Simulation summary

4H-SiC [No. 186], complex of substitutional magnesium on the silicon site and substitutional arsenic on the silicon site, 4H polytype, charge +1, spin 1, on the hexagonal site of Si and the quasi-cubic site of Si, about Cs symmetry, nucleus: Si with 4 C at 1.86 to 1.90 Å, 1.86 Å from the atom with the most spin | HSE06 (remark: the isotropic part lacks core polarization) | ²⁹Si HFC A_xx (principal value of smallest magnitude): 14.7 MHz | median-magnitude eigenvalue of A(²⁹Si): 14.9 MHz | largest-magnitude principal value of the ²⁹Si hyperfine tensor: 15.2 MHz